Calculated properties

formula & symmetry & system & theory & remark & result \\
\hline
MoOS & No. 65 & (100)-oriented surface, thickness t = 10.4 Å & PBE & - & density of states within about 0.2 eV of the Fermi energy 0.667 states/eV per atom \\
Co$_2$Pd & - & thin (001)-oriented layer, film thickness ~12 Å, {110}-oriented with respect to the parent cubic axes & PBE & - & density of states within about 0.2 eV of the Fermi energy 1.088 states/eV per atom; electron spin polarization in an energy window around E$_F$ -73.89 %; maximum local spin moment 2.002 Bohr magnetons \\
Cu & - & (111)-oriented surface, thickness t = 12.4 Å & PW91 & - & density of states within about 0.2 eV of the Fermi energy 0.311 states/eV per atom \\
TiW$_2$ & No. 69 & (001)-oriented surface, thickness t = 20.0 Å & PBEsol & - & density of states within about 0.2 eV of the Fermi energy 0.997 states/eV per atom \\
CdI2-type FeBr$_2$ & - & isolated sheet, 3-layer stack & r2SCAN & - & density of states within about 0.2 eV of the Fermi energy 0.817 states/eV per atom; electron spin polarization in an energy window around E$_F$ -100 %; maximum local spin moment 3.577 Bohr magnetons \\
Pt2Mo-type VNi2 & Immm & (001) surface, 11.3 Å film & PBEsol & - & density of states within about 0.2 eV of the Fermi energy 1.210 states/eV per atom \\
ZrSi$_2$ & No. 70 & (110)-oriented surface, thickness t = 4.4 Å & PBEsol & - & density of states within about 0.2 eV of the Fermi energy 0.426 states/eV per atom \\
α-Sr2VO4 & I4/mmm & (001) surface, 12.8 Å film & PBE & - & density of states within about 0.2 eV of the Fermi energy 0.374 states/eV per atom; electron spin polarization in an energy window around E$_F$ 84.36 %; maximum local spin moment 0.731 Bohr magnetons \\
AuCu3-type YIn3 & Pm-3m & (111) surface, 5.3 Å film & PBEsol & doubtful & density of states within about 0.2 eV of the Fermi energy 0.716 states/eV per atom \\
PdNiSi$_2$ & No. 11 & (001)-oriented surface, thickness t = 5.8 Å & PBE & - & density of states within about 0.2 eV of the Fermi energy 0.539 states/eV per atom \\
CoAg & No. 187 & - & LDA & - & density of states within about 0.2 eV of the Fermi energy 1.339 states/eV per atom; mean carrier speed at the Fermi energy 2.586 10⁵ m/s; electron spin polarization in an energy window around E$_F$ -76.32 %; polycrystalline shear modulus in the Voigt-Reuss-Hill approximation 56.77 GPa; Hill Young's modulus E$_H$ 153.9 GPa; C$_{11}$ 279.1 GPa \\
Au & - & (001)-oriented surface, thickness t = 8.3 Å & revPBE+D3(BJ) & - & density of states within about 0.2 eV of the Fermi energy 0.291 states/eV per atom \\